Calculated properties

Calculations on a defect pair of a silicon substitutional on aluminum and a zirconium substitutional on aluminum in 2H-AlN (charge 0, spin 1, about C1 symmetry, nucleus: Al with 4 N at 1.84 to 1.90 Å, 3.22 Å from the atom with the most spin) with DD-PBE0 on HSE06 geometries (remark: the isotropic part lacks core polarization) yield an isotropic component of the aluminum-27 hyperfine interaction of 11.4 MHz and an axial part b of the aluminum-27 hyperfine interaction (A∥ = A_iso + 2b) of 0.78 MHz. With PBEsol on HSE06 geometries, we obtain for Y on Al's site next to Y on Al's site in α-Al2O3 (space group R-3c) (charge +1, spin 1/2, about C1 symmetry, nucleus: Al with 6 O at 1.82 to 2.01 Å, 2.01 Å from the atom with the most spin) (remark: the isotropic part lacks core polarization) an isotropic component of the aluminum-27 hyperfine interaction of -8.24 MHz and an axial part b of the aluminum-27 hyperfine interaction (A∥ = A_iso + 2b) of 1.44 MHz.